- orthorhombic Pt7 Sc4 Si2 (space group Pbam), (100) surface plane: r2SCAN work function Φ 4.2 eV
- orthorhombic Al12 Fe1 Mn1 (space group Amm2): r²SCAN+DMFT at 600 K with a fixed double counting magnetic-ion PDOS normalized to the total DOS at the poorer DMFT gap edge (0 when the gap is absent or determined by a wide band) 0.00 %
- Mn2VAl (space group Fm-3m): r2SCAN bulk modulus 106 GPa
- rhombohedral alite (tricalcium silicate): diffusion Monte Carlo on cohesion (with LDA's fixed nodes, against r²SCAN) cohesive energy correction ΔE_coh from diffusion quantum Monte Carlo -0.10 eV per atom
- rhombohedral H3 I1 O1 (space group R3m), (0001) surface plane: r²SCAN+rVV10 surface energy γ 0.2 J/m²
- orthorhombic Cd2 Mg1 Se3 (space group Imm2): r2SCAN bulk modulus 51 GPa
- trigonal Hg1 O6 Pt1 Te1 (space group P-31c): r²SCAN+rVV10 net magnetic moment μ 0.0 μ_B/atom
- InGeSe (space group R-3m): QSGW calculated band gap Eg 1.2 eV